DFT results

[rev-vdW-DF2] CH3C(O)NC* → CH3CO* + CN* on Rh(111) (remark: not checked against measurements): reaction energy E_rxn, non-interacting separate adsorbates = 0.38 eV
[r2SCAN+rVV10//rev-vdW-DF2] CH3NH* → CH3N* + H* on Mo(321) (remark: the same calculation in rev-vdW-DF2 missed its lab check): activation energy from the adsorbed reactant = 0.98 eV
[a mean-field microkinetic model on RPBE//rev-vdW-DF2 (worse than guessing on published processes)] thermal atomic layer deposition of MoSi2 from MoO2Br2 followed by SiH3CH3 on the Si-terminated (112) surface of tetragonal MoSi2, doses: 10 Pa for 2 s then 100 Pa for 10 s, with 5 s purges (remark: this model missed its lab check; some by-products' volatility is assumed; saturation is unsure, as dense layers rebuild the surface; no growth of MoSi2, with solid SiO2 favoured; that may be false, as this functional puts deposition too far uphill; not yet steady): net Mo loading per cycle at T = 400 °C = 0.030 atoms/nm², net Si loading per cycle at T = 400 °C = 0.061 atoms/nm²
[r²SCAN] rutile tin dioxide in P42/mnm, Ag(Sn): QTAIM charge of the Ag atom with the defect in the +1 charge state = 1.63 e, QTAIM charge of the Ag atom with the defect in the 0 charge state = 1.50 e, QTAIM charge of the Ag atom with the defect in the -1 charge state = 1.36 e
[RPBE//r2SCAN+rVV10] α-cristobalite SiO2(101) surface with 4.9 single silanols/nm², etch step (*O)HfF3 + HF(g) → *OH + HfF4(g) (HF breaking the last Hf-O back bond; once the site has reacted with 2 HF; Hf in place of the reacting Si atom; the site also has a dative bond to *OH), supercell cross-section 1.63 nm² (remark: not checked against measurements; the reference surface relaxed to a lower form): pre-reaction adsorption energy (negative = favorable) = -0.44 eV, overall reaction energy (isolated reactants to isolated products) = -0.18 eV, energy of the separated products relative to the separated reactants for the best site found = -0.24 eV, ΔE_rxn from isolated reactants to adsorbed products (before desorption) = -0.33 eV, desorption energy E_des of the volatile product = 0.14 eV
[HSE06] monoclinic ZrO2 in P21/c, Ni on Zr's site (remark: less sure for a partly filled d or f shell; the host's gap may be too narrow; this method missed its lab check): transition level ε(2+/+) measured from the VBM = 0.75 eV, transition level ε(2+/+) measured down from the CBM = 4.51 eV, transition level ε(+/−) measured from the VBM = 1.21 eV, transition level ε(+/−) measured down from the CBM = 4.06 eV, transition level ε(−/2−) measured from the VBM = 1.39 eV, transition level ε(−/2−) measured down from the CBM = 3.88 eV
[r²SCAN] AlIr in Pm-3m, Ru substituting for Ir at the (110) antiphase boundary, displacement vector 1/2[1-11], after lateral displacement from the ideal structure: Bader charge of Ru at the site nearest the fault plane = -1.97 e, d_min(Ru–X) at the site nearest the fault plane, X = any neighboring atom = 2.536 Å, Bader charge of Ru far from the fault = -1.91 e, distance between Ru and its closest neighboring atom, far from the fault = 2.565 Å, relaxation volume far from the fault = -1.3 Å³
[ωB97M-V/C-PCM//B3LYP-D4] Si-N scission by HF with H3O⁺ (aqueous, H-rich nitride or polysilazane cluster model SiH2(NH2)-NHSiH3), 3 extra explicit H2O, [preassociated etchant] = 1 M, associative mechanism (remark: this method missed its lab check; probably overstates the barrier, as another protonated group would leave first; ωB97M-V's Si-N barriers are far below those from measured etch rates): Gibbs energy of activation at 25 °C taken as the largest increase from the reactants or any preceding minimum = 23.1 kJ/mol, common logarithm of the transition-state theory (TST) rate per bond per second with 1 molar pre-associated etchant at 25 °C = 8.7
[r2SCAN+rVV10] a-Al2O3 (7.2 OH/nm²), reaction O-H* + MoO2Cl2 → O-MoO2Cl* + HCl at a full inhibitor layer of (diethylamino)trimethylsilane (bound by SiMe3(NEt2) + H* → SiC3H9* + C4H11N; 2.7 per nm²), simulation cell cross-section 1.11 nm² (remark: one patch of a glass that a learned potential made; the slab has a lower form): Bader partial charge on the reacting O atom in the transition-state structure = -1.33 e, Bader partial charge on the reacting H atom in the transition-state structure = 0.48 e, Bader partial charge on the reacting Mo atom in the transition-state structure = 2.56 e, Bader partial charge on the reacting Cl atom in the transition-state structure = -0.53 e
[ωB97X-D3(BJ)] gaseous Ga(CF3)3⁻, doublet, anion of: tris(trifluoromethyl)gallium: center–ligand internuclear distance R(Ga–C) = 2.069 Å, min ∠C-Ga-C = 106 degrees, maximum C-Ga-C angle = 107 degrees
[r2SCAN+rVV10] beryllium-doped ZrO2 in the polar Pca2_1 phase, Be on 3.12% of cation sites with compensating V_O on 1.56% of O sites, (111) film, +2% biaxial strain, one Zr31BeO63 SQS: effective coordination of Be atoms = 3.0, average bond distance of Be to its bonded neighbors = 1.560 Å, effective coordination of Zr atoms = 6.5, average bond distance of Zr to its bonded neighbors = 2.144 Å, effective coordination of O atoms = 3.2, average bond distance of O to its bonded neighbors = 2.119 Å
[PBEsol (partly with r2SCAN force constants) + T-matrix and Boltzmann transport] zinc-blende GeSi in F-43m, W on Si's site, ordered model, neutral, 2 unpaired electrons, 1e20 defects/cm³, 300 K, relaxation-time approximation (remark: the same calculation in r2SCAN missed its lab check; leaves out scattering by the defect's spin or reorientation; from a small supercell, whose images affect the defect strongly; the real, disordered material conducts heat much less well): phonon frequency at 50% cumulative lattice thermal conductivity = 1.2 THz, Λ_ph at 50% cumulative κ_ph = 470 nm
[ωB97M-V/SMD//B3LYP-D4] the aqueous cleavage of the Si-O bond of Si(OH)2-O in the ring Si(OH)2O(Si(OH)2O)3 (a cluster model of SiO2) by HF with H3O⁺, 3 further explicit waters, etchant at 1 mol/L, its parts already together, associative path (remark: this method missed its lab check): electronic energy of the reactant complex relative to the isolated reactants = -70.0 kJ/mol, relative electronic energy of TS1 (Si–F formation and H transfer, separated reactants set to zero) = -34.1 kJ/mol, electronic energy change from the separated reactants to the first intermediate (adduct) = -65.9 kJ/mol, ΔE(TS2, H transfer) relative to separated reactants = -43.6 kJ/mol, electronic energy of the second reaction intermediate (adduct) measured from the reactants at infinite separation = -52.7 kJ/mol, relative electronic energy of TS3 (H transfer, separated reactants set to zero) = -34.5 kJ/mol
[HSE06] InRhLi2 in F-43m, r2SCAN-optimized geometry: ρ₀λ product (constant mean free path approximation) = 10.6 ×10⁻¹⁶ Ω m²
[PBE0-D3(BJ)//ωB97X-D3(BJ)] dipolar dissociation (DD) channel e⁻ + GeHBr2 → Br⁻ + [GeHBr]⁺ + e⁻ (gas phase) (remark: not checked against measurements): 0 K thermochemical threshold energy = 8.00 eV
[r2SCAN ΔSCF on r2SCAN+rVV10 geometries] β-Si3N4(0001) with 6.0 OH and 6.0 NH per nm², surface N atom (bonded to 3 Si; 2.8 Å below the surface's top heavy atom; one of 12 alike) (remark: its lab check passed, but had no case like this; the surface is metastable, as it has a lower form): N 1s ionization potential (IP, relative to vacuum, aligned to one experimental line) = 403.04 eV
[CCSD(T)//ωB97X-D3(BJ)] gas-phase dissociative electron attachment e⁻ + Al(nBu)Cl2 → AlCl2 + nBu⁻ (remark: not checked against measurements): 0 K thermochemical threshold energy = 3.43 eV
[PBEsol on r2SCAN geometries] ruthenium aluminide in Pm-3m, Pt substituting for Al at the unstable stacking fault for [001] slip on the (110) plane (remark: not checked against measurements; the reference site may not be converged; the straight path's top, though a path that relaxes sideways is lower): segregation energy at the site closest to the fault plane (negative = bound) = 0.677 eV, E_seg at the most stable site near the fault, negative for binding = -0.192 eV
[r2SCAN+rVV10] P42/nmc tetragonal Hf0.5Zr0.5O2, Gd on 6.25% of cation sites, compensating O vacancies on 1.56% of O sites, polar-phase (001) in-plane lattice, ε_∥ = +3%, this phase in its lowest-energy epitaxial orientation, single quasirandom Hf15Zr15Gd2O63 supercell (remark: the tetragonal cell is distorted, and is tetragonal only on average): mean Bader net atomic charge on gadolinium = 2.22 e, mean Bader net atomic charge on hafnium = 2.72 e, mean Bader net atomic charge on zirconium = 2.68 e, mean Bader net atomic charge on oxygen = -1.36 e
[PBEsol on r2SCAN geometries] Ir_i in amorphous W64B20N16, largest-void insertion with ionic relaxation, mean of the per-site values (remark: the same calculation in r2SCAN missed its lab check; a learned potential made the glass; other atoms move most in some hops; single hops understate the barrier to diffusion): energy barrier of the most facile single hop = 2.08 eV, E_sol at the saddle point of the easiest hop, referenced to bulk Ir = 2.16 eV
[ωB97M-V//PBE0-D3(BJ)] gas-phase reaction Si2Cl6 + NH3 → SiCl3(NH2) + SiHCl3 (remark: not checked against measurements; the barrier from the reactants' complex may be much higher): single-step enthalpy of the transition state relative to separated reactants at 298 K = 123.6 kJ/mol, single-step Gibbs energy of the transition state relative to separated reactants at 298 K and 1 bar = 163 kJ/mol, single-step Gibbs energy of the transition state relative to separated reactants at 500 K and 1 bar = 191 kJ/mol, single-step Gibbs energy of the transition state relative to separated reactants at 700 K and 1 bar = 218 kJ/mol
[r2SCAN+rVV10] bare C54-TiSi2(001), inhibitor layer of trimethoxy(propyl)silane (bound by Si(nPr)(OMe)3 → SiC5H13O2* + CH3O*), 1.57 nm² cell (remark: this method missed its lab check on layers' densities and losses; sensitive to the site; the slab has a lower form): coverage at saturation, defined by site exhaustion or by further molecules gaining over 0.5 eV less than the first = 1.3 molecules per nm²
[CCSD(T)-corrected RPA+rSE//r2SCAN+rVV10] HCl on the fully Si–CH3 terminated Si(111) surface, intact molecule, surface coverage 0.87 nm^-2 (remark: not checked against measurements): E_ads (negative for stable adsorption) = -0.12 eV
[transition-state theory on optB88-vdW//r2SCAN+rVV10] clean (100) surface of TiC, HfCl4 adsorbed on a full inhibitor layer of butanethiol (bound by BuSH → C4H9S* + H*; 2.5 per nm²), 1.21 nm² supercell, gas pressure 10 Pa (remark: not checked against measurements; with estimated vibrations): log10 θ_eq of the intact molecule at 250 °C, neglecting reactions = 0.0